Calculations on intermetallic Ca3Au2 (space group No. 164) with DFT (r2SCAN) yield a resistivity at 300 K of 29.7 μΩ cm.
With DFT-PBEsol, we obtain for ZrAu (space group Pmma) a resistivity at 300 K of 38.1 μΩ cm.
With DFT (r2SCAN), we obtain for intermetallic YNi2Al (space group No. 194) a resistivity at 300 K of 14.1 μΩ cm.
With DFT-PBEsol, we obtain for tungsten tantalum carbide (W3Ta2C5) (space group No. 187) a resistivity at 300 K of 26.9 μΩ cm.
With DFT-PBEsol, we obtain for NbNi (space group P4/mmm) a resistivity at 300 K of 14.3 μΩ cm. Measurements on NbNi (amorphous) find a resistivity of 195 μΩ cm (metallic glass).
Calculations on Nb3Cu (space group Cmmm) (on the lattice of Nb3Pd) with DFT (r2SCAN) yield a resistivity at 300 K of 25.2 μΩ cm.
With DFT-PBEsol, we obtain for TaW2MoAs4 (space group Pmm2) (on the lattice of TaW2MoP4) a resistivity at 300 K of 15.5 μΩ cm.
Calculations on intermetallic SrMgCu2Ga2 (space group No. 164) (at the lattice parameters of SrMgAu2Ga2) with DFT-PBEsol yield a resistivity at 300 K of 17.2 μΩ cm.
With DFT-PBEsol, we obtain for intermetallic RuPdAlGa (space group No. 47) a resistivity at 300 K of 7.5 μΩ cm.
With DFT-PBEsol, we obtain for tantalum vanadium silicide (Ta2VSi2) (space group No. 127) a resistivity at 300 K of 52.1 μΩ cm.
With DFT (r2SCAN), we obtain for tantalum titanium carbide (Ta3TiC4) (space group No. 47) a resistivity at 300 K of 17.7 μΩ cm.
Calculations on ordered Ta1.5Nb1.5Pt (space group No. 25) with DFT-PBEsol (remark: doubtful) yield a resistivity at 300 K of 260.7 μΩ cm.
Calculations on ordered Ba0.5Sr0.5 (space group No. 187) with DFT (r2SCAN) (remark: doubtful) yield a resistivity at 300 K of 89.0 μΩ cm.
With DFT (r2SCAN), we obtain for palladium cadmium phosphide (Pd5CdP) (space group No. 123) (at the lattice parameters of Pd5GaP) a resistivity at 300 K of 9.4 μΩ cm.
Calculations on intermetallic V3Sn (space group No. 123) with DFT (r2SCAN) yield a resistivity at 300 K of 43.5 μΩ cm.
With DFT-PBEsol, we obtain for intermetallic LuY3Ag2 (space group No. 123) a resistivity at 300 K of 38.9 μΩ cm.
Calculations on nickel scandium germanide (Ni2ScGe2) (space group No. 139) with DFT (r2SCAN) yield a resistivity at 300 K of 27.2 μΩ cm.
Calculations on intermetallic Y2PdSn3 (space group No. 8) with DFT-PBEsol yield a resistivity at 300 K of 84.0 μΩ cm.
Calculations on intermetallic Ca2AgY (space group No. 99) (at the lattice parameters of Ca2MgY) with DFT (r2SCAN) yield a resistivity at 300 K of 42.2 μΩ cm.
Calculations on intermetallic Nb3Ag2 (space group No. 139) with DFT-PBEsol yield a resistivity at 300 K of 21.7 μΩ cm.
Calculations on intermetallic CaAu5 (space group No. 191) with DFT (r2SCAN) yield a resistivity at 300 K of 15.1 μΩ cm.
With DFT-PBEsol, we obtain for lanthanum yttrium gallium silicide (LaYGaSi) (space group No. 38) a resistivity at 300 K of 62.6 μΩ cm.
Calculations on ordered Ba0.75Ca0.25 (space group No. 225) with DFT-PBEsol yield a resistivity at 300 K of 102.3 μΩ cm.
Calculations on nickel zinc germanide (Ni3Zn3Ge) (space group No. 166) with DFT-PBEsol yield a resistivity at 300 K of 17.1 μΩ cm.
With DFT (r2SCAN), we obtain for scandium zirconium tin nitride (ScZrSnN) (space group No. 164) (at the lattice parameters of ScTiSnN) a resistivity at 300 K of 16.4 μΩ cm.
Calculations on intermetallic ZrNiCuAl (space group No. 164) with DFT (r2SCAN) yield a resistivity at 300 K of 29.2 μΩ cm.
With DFT (r2SCAN), we obtain for lanthanum hafnium nickel germanide (LaHfNi2Ge2) (space group No. 164) (at the lattice parameters of LaTiNi2Ge2) a resistivity at 300 K of 41.5 μΩ cm.
With DFT-PBEsol, we obtain for tantalum niobium nitride (TaNb5N6) (space group No. 189) a resistivity at 300 K of 18.2 μΩ cm.
With DFT-PBEsol, we obtain for Be2V (space group P63/mmc) (on the lattice of Be2Mo) a resistivity at 300 K of 38.7 μΩ cm.
With DFT-PBEsol, we obtain for intermetallic W5Nb3 (space group No. 115) (at the lattice parameters of W5Mo3) a resistivity at 300 K of 39.7 μΩ cm.
With DFT (r2SCAN), we obtain for delta-AuSn (space group P63/mmc) (+1% uniaxial strain along [11-20]) (remark: doubtful: the k-mesh, or the interpolation on it, may be too coarse) a resistivity at 300 K of 11.9 μΩ cm. Experiment gives unstrained AuSn (nickel arsenide structure, P63/mmc) a resistivity of 10 μΩ cm (298 K, approximate).
With DFT-PBEsol, we obtain for zinc aluminum boride (ZnAl2B6) (space group No. 191) (at the lattice parameters of MgAl2B6) a resistivity at 300 K of 3.8 μΩ cm.